First-principles data

We ran DFT (r2SCAN) on Nb1 O4 Sr2 [I4/mmm, tetragonal] and found that its calculated Eg is 0.00 eV.
When ScMoO4 [Pbcn] is calculated with r²SCAN0, the calculated Eg is 2.58 eV.
When Ag1 As2 Ga3 Se2 [P-4m2, tetragonal] is calculated with DD-RSH-CAM with spin-orbit coupling, the calculated Eg is 1.17 eV.
We ran hybrid DFT (HSE06) on Mg4HgS5 [R3m] and found that its calculated Eg is 2.28 eV.
We ran hybrid DFT (HSE06) on Cl9 Cs3 Nb2 [P6_3/mmc, hexagonal] and found that its calculated Eg is 1.29 eV.
We ran r²SCAN+rVV10 on Ca3In4Sn [I4/mcm] and found that its calculated Eg is 0.00 eV.
When Ba3 O6 W1 [Fm-3m, cubic] is calculated with HSEsol, the calculated Eg is 4.10 eV.
When SrB2O4 [Pbcn] is calculated with hybrid DFT (HSE06), the calculated Eg is 6.94 eV.
When Bi2MnSe4 [C2/m] is calculated with hybrid DFT (HSE06), the calculated Eg is 1.53 eV.
We ran hybrid DFT (HSE06) on ordered ZnTe0.5Se0.5 [R3m, rhombohedral] and found that its calculated Eg is 1.51 eV. Experimentally, ZnTe0.5Se0.5 (alloy, F-43m) has a band gap of 2.3 eV.
When Tl2ZnSnS4 [I-42m] is calculated with hybrid DFT (HSE06), the calculated Eg is 1.27 eV.
We ran r²SCAN+rVV10 on Rb3LaSb2O6 [P-3m1] and found that its calculated Eg is 3.33 eV.